Calculated properties

Task: estimate the DFT (r2SCAN) result for MoO3 (Pc).
Answer: C11 58.5 GPa, C12 -6.3 GPa, C13 16.9 GPa, C22 113 GPa, C23 38.4 GPa and C33 51.8 GPa

Q: What does DFT (r2SCAN) give for Ba2ScO3F (I4mm)?
A: The C11 is 171 GPa, the C12 is 63.8 GPa, the C13 is 60.3 GPa, the C33 is 145 GPa, the C44 is 35.0 GPa and the C66 is 67.1 GPa.

Q: What does r²SCAN+U and HSE06 give for MnCrTi(PO4)3 (R3c)?
A: The C11 is 250 GPa, the C12 is 112 GPa, the C13 is 96.5 GPa, the C33 is 217 GPa, the C44 is 64.6 GPa and the C14 is -3.6 GPa.

Task: estimate the r²SCAN+rVV10 and r²SCAN result for Ga2Te2Se (Cc).
Answer: C11 50.0 GPa, C12 23.2 GPa, C13 11.5 GPa, C22 68.7 GPa, C23 14.6 GPa and C33 96.1 GPa

Q: What does DFT (r2SCAN) give for wurtz-stannite Ag2CdSiS4?
A: The C44 is 13.3 GPa, the C55 is 15.6 GPa and the C66 is 13.7 GPa.

Q: What does DFT (r2SCAN) give for GaOF (P4_12_12)?
A: The C11 is 82.9 GPa, the C12 is 66.5 GPa, the C13 is 125 GPa, the C33 is 350 GPa, the C44 is 57.4 GPa and the C66 is 23.2 GPa.

Task: estimate the DFT (r2SCAN) result for Y2Ti2O7 (Cmc2_1).
Answer: C44 21.5 GPa, C55 103 GPa and C66 64.9 GPa

Task: estimate the DFT (r2SCAN) result for CaB3O5(OH) (Pna2_1).
Answer: C11 197 GPa, C12 80.4 GPa, C13 61.8 GPa, C22 155 GPa, C23 62.8 GPa and C33 192 GPa

Q: What does PBEsol+U give for Ni2ScSbO6 (R3)?
A: The C11 is 302 GPa, the C12 is 139 GPa, the C13 is 127 GPa, the C33 is 271 GPa, the C44 is 96.4 GPa and the C14 is -5.0 GPa.

Task: estimate the DFT (r2SCAN) result for LaGeBO5 (P31).
Answer: C11 217 GPa, C12 91.6 GPa, C13 103 GPa, C33 268 GPa, C44 64.1 GPa and C14 -5.8 GPa

Task: estimate the DFT (r2SCAN) result for Bi2Cu2O2TeS (P4mm).
Answer: C11 151 GPa, C12 55.0 GPa, C13 55.9 GPa, C33 101 GPa, C44 23.4 GPa and C66 41.9 GPa

Task: estimate the DFT (r2SCAN) result for TlVO2(SO4)·3H2O (P2_1).
Answer: C46 -1.8 GPa

Task: estimate the r²SCAN and PBEsol+U result for TlV5S8 (Cm).
Answer: C46 12.0 GPa

Q: What does DFT (r2SCAN) give for SrGaSbO (P6_3mc)?
A: The C11 is 114 GPa, the C12 is 41.4 GPa, the C13 is 23.9 GPa, the C33 is 78.7 GPa and the C44 is 25.8 GPa.

Q: What does r²SCAN+rVV10 and r²SCAN give for ZnBeTe2 (R3m)?
A: The C11 is 102 GPa, the C12 is 34.2 GPa, the C13 is 29.3 GPa, the C33 is 116 GPa, the C44 is 28.3 GPa and the C14 is -8.8 GPa.

Q: What does DFT (r2SCAN) give for La4O4Se3 (Amm2)?
A: The C11 is 146 GPa, the C12 is 46.5 GPa, the C13 is 47.0 GPa, the C22 is 171 GPa, the C23 is 60.5 GPa and the C33 is 117 GPa.